hafnium dioxide (HfO2) (Pca2_1), C_{O}–C_{O} pair, charge +2, at a 4-fold site of O, C1 symmetry | HSE06 at r²SCAN's lattice | carbon–carbon bond distance in the defect centre: 1.249 Å